Computed values

With r2SCAN+rVV10, we obtain for ammonium hexachloropalladate(IV) [P2_1/c] an effective electron mass along c* of 0.75 m_e, an effective electron mass in the a direction of 0.76 m_e and a conduction-band effective mass along b of 0.76 m_e.
Calculations on Cu(AsF6)F [Imma] with r2SCAN meta-GGA yield a modulus of rigidity (G) of 12.0 GPa, an elastic modulus (E) of 29.7 GPa, a Poisson's ratio of 0.24, a mass density of 3.58 g/cm^3, a bulk modulus of 10.0 GPa and an A^U of 5.6.